Computed values

Crystal  Space group  System  Functional  Remark  Result
the reaction Al(N(CH3)2)* → Al* + N(CH3)2* on Al/Co-terminated CoAl(110)  -  -  RPBE//rev-vdW-DF2  -  activation barrier from the adsorbed reactant 1.79 eV
HfO2 with the antipolar Pbca structure  -  σij = 0 for all components  DFT-LDA  -  shortest edge of the pseudocubic cell 4.949 Å; middle edge of the pseudocubic cell 5.001 Å; longest edge of the pseudocubic cell 5.177 Å
anatase cell of 8 TiO2 units with 1 of its titanium atoms replaced by silicon  -  (101)-oriented film under 0% biaxial strain, space group P-42m, axes of the ideal anatase cell  DFT-LDA  not checked against measurements  lattice constant a 3.700 Å; lattice constant b 3.701 Å; lattice constant c 9.406 Å; volume per formula unit 32.20 Å³
dissociative electron capture by gaseous IF2 to give IF + F⁻  -  -  B2GP-PLYP-D3(BJ)//ωB97X-D3(BJ)  not checked against measurements  thermochemical threshold energy at 0 K -1.30 eV
one added water molecule (whole or as two hydroxyls) in amorphous In-Zn oxide (In:Zn = 1:5)  -  averaged over sites bordering voids  hybrid DFT (HSE06)  a learned potential made the glass; not checked against measurements, and a related check on crystals missed  energy as two hydroxyls less that as the whole molecule -0.92 eV
isolated neutral He–Sc diatomic system  -  lowest unrestricted SCF solution located  scalar-relativistic ωB97M-V  unlike r2SCAN's  net number of unpaired spins (0.6 Å apart) 1; net number of unpaired spins (0.7 Å apart) 1
AlAs  F-43m  in tension along [100], other stresses relaxed  DFT (PBEsol)  -  true tensile stress (at 30% tensile strain) 22.3 GPa; true tensile stress (at 32.5% tensile strain) 22.3 GPa; true tensile stress (at 35% tensile strain) 20.7 GPa
HfZrO4  Pc  interstitial O, polar orthorhombic phase, Hf and Zr in alternate (001) planes, charge 0, on the O site with 2 Zr at 2.04 to 2.16 Å and 1 Hf at 2.13 Å  DFT (r2SCAN)  such values missed their lab check, which had only other elements  initial-state Hf 4f binding-energy shift from the perfect crystal (one atom 2.1 Å from the defect's centre) -0.11 eV; initial-state Zr 3d binding-energy shift from the perfect crystal (one atom 2.2 Å from the defect's centre) -0.03 eV; initial-state Hf 4f binding-energy shift from the perfect crystal (one atom 2.7 Å from the defect's centre) 0.15 eV; initial-state Zr 3d binding-energy shift from the perfect crystal (one atom 2.8 Å from the defect's centre) -0.03 eV; initial-state Hf 4f binding-energy shift from the perfect crystal (one atom 3.5 Å from the defect's centre) 0.09 eV; initial-state Zr 3d binding-energy shift from the perfect crystal (one atom 4.5 Å from the defect's centre) -0.13 eV
isolated neutral Ga–Ga atom pair  -  lowest state identified, atoms colliding head-on, vs. initial relative kinetic energy  scalar-relativistic Hartree-Fock  not checked against measurements  distance of closest approach (at 1000 eV) 0.569 Å; distance of closest approach (at 3000 eV) 0.3962 Å
reduced-density amorphous InGaZnO4 (ρ = 4.75 g cm⁻³)  -  Ga atom (bonded to 4 O; 3.63 Å from the defect) at interstitial H (charge +1; as a hydroxyl; nearest metals In at 2.5 Å, In at 2.5 Å, Zn at 2.6 Å, In at 2.7 Å and In at 2.7 Å)  HSE06 on r2SCAN geometries  such values missed their lab check; a learned potential made the glass  quadrupole coupling C_Q of ⁷¹Ga 22.3 MHz
amorphous Al2O3 with 7.2 OH per nm²  -  methoxo(methyl)bis(methylcyclopentadienyl)hafnium adsorbed, 2.22 nm² cell  r2SCAN+rVV10  includes a rearrangement of the surface; one patch of a glass that a learned potential made; the slab has a lower form  shortest distance from the molecule's O to the surface's Al 1.86 Å; shortest distance from the molecule's Hf to the surface's O 2.15 Å; elongation of the molecule's most stretched Hf-O bond on adsorption 19 %; net Bader charge of the adsorbed molecule -0.09 e
vapor-phase oxidative addition (OA) step Co(CH2CHCH2)(CO)2 + SiH2Cl2 → Co(CH2CHCH2)(SiH2Cl)Cl(CO)2  -  -  ωB97M-V//ωB97X-D3(BJ)  this method missed its lab check on transition metals' reaction enthalpies; a species has a lower, rearranged form  reaction enthalpy at 298 K 11.0 kJ/mol; Gibbs energy of reaction at 100 °C and 1 bar 78.4 kJ/mol; Gibbs energy of reaction at 200 °C and 1 bar 96.5 kJ/mol; Gibbs energy of reaction at 300 °C and 1 bar 114.5 kJ/mol; Gibbs energy of reaction at 400 °C and 1 bar 132.2 kJ/mol
GeO2  P42/mnm, #136  [100](001) slip, d = 1.44 Å between the atomic planes on either side of the cut  DFT (r2SCAN)  not checked against measurements  unstable stacking fault energy (relaxed only along the normal) 5354 mJ/m²; fraction of the slip at the energy's maximum (relaxed only along the normal) 0.5; greatest restoring stress (relaxed only along the normal) 45.59 GPa
RuAl  Pm-3m, #221  [1-10] step on the (110) surface, 1 ML step without reconstruction, from vicinal (5 5 -1) (w_terrace = 14.9 Å), 2nd most stable step-edge termination at mid-range μ in PBEsol, CN_min = 7 (Ru), ΔN_Al = −0.5 per period referenced to bulk and terraces  DFT (PBEsol)  rough, as it depends on the slab's thickness; such dipoles came out smaller than the few measured ones  step dipole moment per period (positive if it lowers the work function) -0.018 D
monoclinic ZrO2  -  v_Zr defect, total magnetic moment 0 μB for q = 0 and 1 μB for q = -1  DD-r2SCAN  a lower electronic state was found; from an extrapolated curve; such values missed their lab check  relaxation energy (charge -1, from the geometry of charge 0) 4.38 eV
SiO2 on Si(001) (model 4)  -  Si atom (bonded to 4 O at 1.53 to 1.69 Å; 1.5 Å from the defect's centre; 8.0 Å into the amorphous SiO2 from the interface) at an O dangling bond (backed by one Si) (charge -1; 7.5 Å into the amorphous SiO2 from the interface) in a stack  PBEsol ΔSCF on HSE06 geometries  atoms' shifts narrowly missed their lab check; one small model of the interface; the frozen core made Si's shifts 12% too large in test molecules; includes this model's interface dipole  core-level Si 2p binding-energy shift (relative to the mean line inside the Si without the defect) 0.78 eV; initial-state part of the Si 2p shift (relative to the mean line inside the Si without the defect) -1.62 eV; final-state (screening) part of the Si 2p shift (relative to the mean line inside the Si without the defect) 2.40 eV
GaN, layered hexagonal, buckling suppressed by constraint, La dopant on 16.7% of cation sites  -  film constrained in plane to the (0001) net of the wurtzite phase, equibiaxial strain -3%, alloy modeled by one Ga40La8N48 SQS  HSE06 on r2SCAN+rVV10 geometries  this method missed its lab check  calculated band gap (counting any defect levels) 1.94 eV
a-In–Ga–Zn–O with cation ratio In:Ga:Zn = 1:1:2  -  O atom (bonded to 1 In and 2 Zn; 3.50 Å from the defect) at interstitial H (charge -1; as H on metal; nearest metals Zn at 1.7 Å, In at 2.0 Å, Zn at 2.5 Å, Ga at 3.1 Å and Zn at 3.1 Å)  DFT (r2SCAN)  such values missed their lab check; a learned potential made the glass; usually not the lowest form at this charge  quadrupole coupling C_Q of ¹⁷O 4.44 MHz; field-gradient asymmetry η 0.19
SiMe3(NEt2) adsorbed on α-cristobalite SiO2(101) with 4.9 single silanols per nm²  -  coverage 0.61 per nm², intact  r2SCAN+rVV10  -  deformation energy of the surface 0.23 eV; deformation energy of the adsorbate 0.10 eV; interaction energy of the deformed adsorbate and surface -1.35 eV; nonlocal dispersion term of the adsorption energy -0.46 eV
polar orthorhombic (Pca21) ZrO2 with Gd on 6.25% of the cation sites and compensating vacancies on 1.56% of the O sites  -  zero external stress, single Zr30Gd2O63 SQS cell, lowest-lying free (unconstrained) switching path found, 32-f.u. cell  r2SCAN+rVV10  not checked against measurements  switching barrier 15.8 meV per formula unit
gas-phase dissociative electron attachment e⁻ + EtSH → CH3CH2S⁻ + H  -  parent molecule: ethanethiol  PBE0-D3(BJ)//ωB97X-D3(BJ)  not checked against measurements  thermochemical threshold energy at 0 K 1.78 eV
a-In–Ga–Zn–O with cation ratio In:Ga:Zn = 1:3:6  -  O atom (bonded to 1 In and 2 Ga; 3.38 Å from the defect) at an O vacancy (charge +2; the missing O was bonded to 1 Ga and 3 Zn; nearest metals Zn at 2.1 Å, Zn at 2.4 Å, Ga at 2.5 Å, Ga at 2.9 Å and Zn at 3.2 Å)  HSE06 on r2SCAN geometries  such values missed their lab check; a learned potential made the glass; the structure isn't a minimum in HSE06; includes a lasting rearrangement of the glass  quadrupole coupling C_Q of ¹⁷O 5.01 MHz
vapor-phase oxidative addition (OA) step RhCl(CO) + SiH2Cl2 → Rh(SiH2Cl)Cl2(CO)  -  -  CCSD(T)//ωB97X-D3(BJ)  the same calculation in ωB97M-V missed its lab check on transition metals' reaction enthalpies  reaction enthalpy at 298 K -92.6 kJ/mol
beta-Ga2O3  -  Cu interstitial migration, path: the lowest for long-range travel along one line, charge +1  hybrid DFT (HSE06)  not checked against measurements  lowest principal value of the saddle's elastic dipole less the ground state's orientation average (positive if it expands the crystal) -0.8 eV; middle principal value of the saddle's elastic dipole less the ground state's orientation average (positive if it expands the crystal) -0.8 eV; highest principal value of the saddle's elastic dipole less the ground state's orientation average (positive if it expands the crystal) 0.0 eV
a-In–Ga–Zn–O with cation ratio In:Ga:Zn = 2:1:1  -  O atom (bonded to 1 In and 2 Ga; 3.41 Å from the defect) at an O vacancy (charge +2; the missing O was bonded to 1 In, 1 Ga and 2 Zn; nearest metals Zn at 1.9 Å, Ga at 2.0 Å, In at 2.0 Å, Zn at 2.7 Å and Zn at 3.7 Å)  LAK on r2SCAN geometries  such values missed their lab check; a learned potential made the glass; includes a lasting rearrangement of the glass  quadrupole coupling C_Q of ¹⁷O 5.54 MHz
SiH3(ads) on Ru(0001)  -  -  rev-vdW-DF2  this method missed its lab check  formation energy (against SiH4(g) and H2(g)) -2.60 eV
clean Cu(111) surface  -  reaction [C2H3O2]* + Hf(NO3)4 → NO3* + [C2H3O2]Hf(NO3)3* at a full inhibitor layer of acetic acid (bound by AcOH → C2H3O2* + ½ H2; 6.7 per nm²), less one molecule per cell,, cell footprint 1.48 nm²  r2SCAN+rVV10  not checked against measurements  reaction energy (from the separated reactants to the adsorbed products) -1.47 eV
Mg-Ta co-doped wurtzite AlN with 16.7% Mg and 8.33% Ta on the cation sites  -  (0001) film with εxx = εyy = -2% in the film plane, one Al36Mg8Ta4N48 SQS supercell, all dipoles reversed together via the layered hexagonal structure  DFT (PBEsol)  the same calculation in r2SCAN+rVV10 missed its lab check; real films switch at far lower fields  intrinsic coercive field from the path's steepest slope (forward) 36.8 MV/cm; intrinsic coercive field from the path's steepest slope (backward) 35.3 MV/cm
isolated neutral Li–Co diatomic system  -  lowest-energy electronic solution found, vs. two non-interacting atoms  scalar-relativistic PBE0  not checked against measurements  interaction energy (0.7 Å apart) 59.74 eV; interaction energy (0.8 Å apart) 34.85 eV; interaction energy (0.9 Å apart) 20.80 eV; interaction energy (1 Å apart) 12.80 eV; interaction energy (1.1 Å apart) 8.011 eV; interaction energy (1.2 Å apart) 5.192 eV
substitutional nitrogen impurity (N_O) in amorphous In-Ga-Zn-O of composition In:Ga:Zn = 1:3:2  -  O site originally coordinated by three Ga at 1.86, 1.87 and 2.19 Å and one In at 2.30 Å  HSE06 (relaxed in HSE06)  a learned potential made the glass; not checked against measurements, and a related check on crystals missed; one site in one model  reaction energy of filling the O vacancy (negative if favourable) (from ½N2, charge 0 when empty and -1 when filled, Fermi level at the conduction band minimum) 0.00 eV; reaction energy of filling the O vacancy (negative if favourable) (from ½N2, charge +2 when empty and -1 when filled, Fermi level at the conduction band minimum) -0.68 eV
a-In–Ga–Zn–O with cation ratio In:Ga:Zn = 5:1:3  -  Zn atom (bonded to 3 O; to 4 O without the defect; 2.26 Å from the defect) at an O vacancy holding one H (charge +1; as H on metal; the missing O was bonded to 1 Ga and 2 Zn; nearest metals Ga at 1.9 Å, Zn at 2.0 Å, Zn at 2.3 Å, In at 3.0 Å and Ga at 3.4 Å)  DFT (r2SCAN)  such values missed their lab check; a learned potential made the glass; the sign means little, as η is near 1  quadrupole coupling C_Q of ⁶⁷Zn -43.4 MHz; field-gradient asymmetry η 0.92
gaseous Nb(OH)3  -  name: trihydroxoniobium  PBE0-D3(BJ)//ωB97X-D3(BJ)  not checked against measurements; a ground state's spin is unsure  vertical ionization energy 6.21 eV; adiabatic ionization energy 6.13 eV; adiabatic electron affinity 0.49 eV